Calculated properties

With r²SCAN, we obtain for the complex formed by an aluminum atom occupying a silicon lattice site and a titanium atom occupying a hafnium lattice site in hafnon (HfSiO4) (charge -1, atom: Ti with 8 O at 1.89 to 2.29 Å, part of the defect) a net Bader charge on Ti in the ground state of 2.38 e.

With r²SCAN, we obtain for an extra Ti atom in amorphous Si4O5N2 (charge 0, mean over cells) (remark: a learned potential made the glass) a Bader charge of Ti in the initial state of the migration of 1.71 e, a total magnetic moment in the initial state of migration of 1 Bohr magnetons, a shortest interatomic distance to Ti in the initial state of migration of 1.92 angstrom and a deformation energy of the glass, initial site of the hop of 7.33 eV.

With r²SCAN, we obtain for Zn on Ti's site in anatase TiO2 (space group I41/amd) (charge 0) (remark: metastable, as the same atoms form a lower defect) a QTAIM charge of a single Ti atom 3.2 Å away from the defect centre of 2.29 e, an average net Bader charge of 3 titanium atoms at a distance of 3.7 Å from the defect centre of 2.33 e, an average net Bader charge of 2 oxygen atoms at a distance of 3.8 Å from the defect centre of -1.17 e and a QTAIM charge of a single O atom 4.0 Å away from the defect centre of -0.68 e.

Calculations on Ti on Si's site in Ni2Si (space group Pnma) with r²SCAN yield a Ti Bader charge of 1.42 e, a local magnetic moment on Ti of 0 Bohr magnetons, a relaxation volume of 4.2 Å^3, a shortest Ti-Ni interatomic distance of 2.38 angstrom and a shortest Ti-Si interatomic distance of 2.96 angstrom.

Calculations on a Ti atom (in C6H18N3Ti; bonded to 3 N, and to Si of the surface) of the adsorbed product of the step Si-H* + Ti(NMe2)4 → Si-Ti(NMe2)3* + HNMe2 on H/Si0.5Ge0.5(100)-(2×1) with two H per dimer, one on each atom (coverage 0.82 × 10¹⁴ cm⁻²) with r2SCAN on r2SCAN+rVV10 geometries (remark: one random arrangement of the alloy; the product may have lower forms) yield a Ti Bader charge (ground state) of 1.88 e, a Bader atomic charge q(Ti) in the core-hole final state, hole charge counted of 1.53 e and a Bader electrons gained by the adsorbate upon core-hole creation (overestimates the charge transfer) of 0.49.

Calculations on a surface Ti atom (bonded to 7 Si, and to 5 C of the adsorbate; 0.5 Å above the adsorbate-free surface's top heavy atom) beside reacted HfCp(NMe2)3 (split into C6H18HfN3 (on Si and Ti) and C5H5 (on Ti)) on bare C54-TiSi2(001) (coverage 0.64 per nm²) with r2SCAN on r2SCAN+rVV10 geometries (remark: the thin slab distorts; the surface is metastable, as it has a lower form; other products may be lower) yield a Ti Bader charge (ground state) of 1.38 e and a Bader atomic charge q(Ti) in the core-hole final state, hole charge counted of 0.98 e.

With r²SCAN, we obtain for one Ti atom dissolved in the fluorosilicate dielectric (SiOF) with 7% F (q = 0 e, averaged over the simulation cells) (remark: the glass is a bond-switching model) a Bader charge of Ti in the initial state of the migration of 1.46 e, a total magnetic moment in the initial state of migration of 2 Bohr magnetons, a shortest interatomic distance to Ti in the initial state of migration of 1.84 angstrom and a deformation energy of the glass, initial site of the hop of 8.36 eV.

Calculations on a Ti atom (in Cl3Ti; bonded to 3 Cl, and to 2 Ge of the surface) of the adsorbed product of the step TiCl4 → TiCl3* + Cl* on bare Ge(100), with buckled dimers (p(2×2)) (coverage 0.78 per nm²) with r2SCAN on r2SCAN+rVV10 geometries (remark: the product may have lower forms; less sure, as electrons probably drifted into a level that the hole pulls down) yield a Bader atomic charge q(Ti) in the core-hole final state, hole charge counted of 1.39 e and a Bader electrons gained by the adsorbate upon core-hole creation (overestimates the charge transfer) of 0.94.

With r2SCAN on r2SCAN+rVV10 geometries, we obtain for a surface Ti atom (bonded to 5 N, and to C of the adsorbate; 0.1 Å above the adsorbate-free surface's top heavy atom) beside intact adsorbed HCHO on bare TiN(100) (coverage 0.86 per nm²) a Ti Bader charge (ground state) of 1.89 e and a Bader atomic charge q(Ti) in the core-hole final state, hole charge counted of 1.52 e.

Calculations on an additional titanium atom in the amorphous LaAlO3 matrix (q = +4 e, averaged over the simulation cells) with r²SCAN (remark: a learned potential made the glass) yield a Bader charge of Ti in the initial state of the migration of 2.29 e, a total magnetic moment in the initial state of migration of 0.0 Bohr magnetons, a shortest interatomic distance to Ti in the initial state of migration of 1.81 angstrom and a deformation energy of the glass, initial site of the hop of 9.92 eV.

With r²SCAN, we obtain for Ti_i migration in TaN (space group P-62m) a QTAIM (Bader) net atomic charge of Ti at the saddle point of 0.93 e, a magnetic moment of Ti at the transition state of 0 Bohr magnetons, a saddle-point relaxation volume of 19.0 Å^3, a nearest titanium-nitrogen distance at the transition state of 1.87 angstrom and a nearest titanium-tantalum distance at the transition state of 2.16 angstrom.

Calculations on interstitial Ti in monoclinic HfO2 (space group P21/c) (charge 0, atom: Ti with 6 O at 2.05 to 2.62 Å and 3 Hf at 2.49 to 2.84 Å, part of the defect) with r²SCAN (remark: the ground state's spin is unsure) yield a net Bader charge on Ti in the ground state of 1.18 e.